Calculated properties

Q: What does DFT-PBEsol give for a neutral Si monovacancy (site 1 of 2) in ordered Hf0.5Zr0.5SiO4 (space group I-4m2) (cell size N_atoms = 36)?
A: The total spin moment per cell is 4.001 μB and the max. atomic spin moment m_s is 0.701 μB.

Q: What does DFT-PBEsol give for a neutral Fe-on-Ni antisite in Fe2Ni (space group Immm) (cell size N_atoms = 27) (remark: doubtful)?
A: The total spin moment per cell is 52.89 μB.

Task: estimate the DFT-PBE result for a neutral Zn monovacancy in alpha-PbO2-type zinc(II) fluoride (cell size N_atoms = 24).
Answer: total spin moment per cell 2 μB and max. atomic spin moment m_s 0.154 μB

Task: estimate the DFT-PBE result for Pb substituting for Al in ScAlO3 (space group R3c) (25% Pb).
Answer: total spin moment per cell 0.996 μB and max. atomic spin moment m_s 0.225 μB

Q: What does DFT (LDA) give for a P substitutional on O (next to 2 Hf and 1 Ti) in ordered Hf0.5Zr0.25Ti0.25O2 (space group P-4m2) (1 out of 16) (remark: doubtful)?
A: The total spin moment per cell is 0.123 μB and the max. atomic spin moment m_s is 0.035 μB.

Q: What does PBE+D3 give for a neutral N monovacancy (site 1 of 2) in beta-trisilicon tetranitride (cell size N_atoms = 42)?
A: The total spin moment per cell is 1 μB and the max. atomic spin moment m_s is 0.270 μB.

Task: estimate the DFT-PBEsol result for a neutral Sn monovacancy in MoSn2 (space group P6222) (cell size N_atoms = 27) (remark: doubtful).
Answer: total spin moment per cell 0.326 μB and max. atomic spin moment m_s 0.079 μB

Task: estimate the vdW-DF-C09 result for a P substitutional on O in scheelite-type strontium tungsten oxide (1 out of 16).
Answer: total spin moment per cell 1 μB and max. atomic spin moment m_s 0.633 μB

Task: estimate the AM05 result for Zn substituting for Ga (site 1 of 3) in Ga3AlO6 (space group R3) (1 in 12).
Answer: total spin moment per cell 1 μB and max. atomic spin moment m_s 0.098 μB

Q: What does DFT (LDA) give for Pb substituting for Ti in a sheet of TiCl3 (25% Pb)?
A: The total spin moment per cell is 1.987 μB and the max. atomic spin moment m_s is 0.655 μB.

Task: estimate the DFT-PBE result for a Ti substitutional on Cr in NaCrSe2 (space group R-3m) (1 out of 7).
Answer: total spin moment per cell 19 μB and max. atomic spin moment m_s 3.038 μB

Q: What does DFT-PBE give for a neutral Cd-on-Ga antisite in ordered CdIn0.5Ga1.5O4 (space group R-3m) (cell size N_atoms = 28) (remark: doubtful)?
A: The total spin moment per cell is 0.124 μB and the max. atomic spin moment m_s is 0.022 μB.